Computed values

Ca5Al4 [C2/m], Si_Al (next to 1 Al), 1 of 16 replaced by DFT-PBEsol → substitution energy -0.8 eV
Hf3PtS8 [P2/m] by rVV10 → reciprocal of the direction-averaged inverse hole effective mass 0.761 m_0, arithmetic mean of the Voigt and Reuss shear moduli 20.40 GPa, Hill-averaged Young's modulus 52.01 GPa, Poisson's ratio (Hill) 0.275
CuCd2GaS4 [Cm], Sn_Ga, 1 of 4 replaced by BEEF-vdW (remark: doubtful: it includes the strain energy of another functional's geometry) → substitution energy 1.0 eV
NbVRu2 [P4/mmm], neutral Ru_V, supercell size: 32 atoms by DFT-HSE06 → density of electronic states g(E) within roughly 0.4 eV on either side of the Fermi level 0.693 states/eV per atom
TiTaRu2 [Cmmm], Hf_Ti (site 2 of 2), 1 of 6 replaced by DFT-r2SCAN → a 6.260 Å, lattice parameter b 18.75 Å, lattice parameter c 3.121 Å, average distance from the dopant site to its 8 nearest neighbors 2.724 Å, volume change per atom 1.388 %
Nb4VN5 [P-6m2], neutral N vacancy (site 1 of 3), 40-atom cell by DFT-PBEsol → density of electronic states g(E) within roughly 0.4 eV on either side of the Fermi level 0.262 states/eV per atom
Ga4AlAs5 [Imm2], (100) surface, 8.1 Å film by HSE06@PBE → EA 3.7 eV
Ba2GeO2Te2 [P21/m] by mTASK (remark: doubtful) → reciprocal of the direction-averaged inverse hole effective mass 0.928 m_0
ordered Si0.5Ge0.5 [C2], As_Ge (site 2 of 3), 1 of 15 replaced by DFT-r2SCAN → calculated widest gap in the density of states around E_F 0.621 eV, calculated highest occupied to lowest unoccupied eigenvalue gap 0.000 eV [lab value: Si0.5Ge0.5 (alloy, amorphous): optical gap 1.43 eV (film, hydrogenated a-Si,Ge:H, about 50 at.% Ge, magnetron sputtered, Tauc plot)]
CoAsO4 [C2/m], isolated sheet, 4L by HSE06+D3 → calculated E_gap 4.3 eV
A15 Mo3Sn, Sc_Mo, 1 of 24 replaced by DFT-HSE06 → substitution energy -0.8 eV
ordered Sn0.2Ge0.8S0.2Se0.8 [Cm], neutral V_Se (site 4 of 4), 30-atom cell, chemical potentials of the pure elements by DFT (LDA) (remark: doubtful: it includes the strain energy of another functional's geometry) → E_f 2.5 eV
HfNb4MoN6 [R3], C_N (site 1 of 2), C doping level: 16.7% by DFT-HSE06 → density of electronic states g(E) within roughly 0.4 eV on either side of the Fermi level 0.220 states/eV per atom
Fe3GaSn2 [P6/mmm] by r2SCAN+rVV10 → max. atomic spin moment m_s 2.523 μ_B
GeSbSe3 [R-3] by HSE06+D3(BJ) → calculated E_gap 0.4 eV
CaZnIn [P-62m], (10-10) face, 12.6 Å thick film by DFT-HSE06 (remark: doubtful) → vacuum work function 3.1 eV
Sc8BiSbTe6 [Immm] by DFT-r2SCAN → mean Bi–neighbor distance (6 nearest neighbors) 2.955 Å
RuRh4 [R-3m], (10-11) face, 6.9 Å thick film by r2SCAN+SOC → density of electronic states g(E) within roughly 0.2 eV on either side of the Fermi level 1.392 states/eV per atom
TaSnSe2 [P63/mmc], (11-20) face, 6.8 Å thick film by v2-sregTM → density of electronic states g(E) within roughly 0.2 eV on either side of the Fermi level 0.281 states/eV per atom
FeRh2Ge, (100) film, about 8 Å thick (on the ordered crystal's own axes), with Co for the outermost Fe by DFT-PBEsol → calculated E_gap 0.0 eV
TiAgAl2 [I-4m2] by DFT-HSE06 → density of electronic states g(E) within roughly 0.4 eV on either side of the Fermi level 0.615 states/eV per atom
Pd6Ni2AgSn3 [C2/m] by DFT-PBEsol → volume 15 A^3/atom
Ru2Rh3Co5 [P3m1] by PET-OMat-S (machine-learned potential) → arithmetic mean of the Voigt and Reuss shear moduli 111.2 GPa, Hill-averaged Young's modulus 281.1 GPa, C11 367.7 GPa, C12 122.7 GPa, C13 108.9 GPa, C33 374.7 GPa
hexagonal perovskite BaNiO3, Mn_Ni, 1 of 12 replaced by DFT-r2SCAN → calculated widest gap in the density of states around E_F 1.653 eV, calculated highest occupied to lowest unoccupied eigenvalue gap 1.653 eV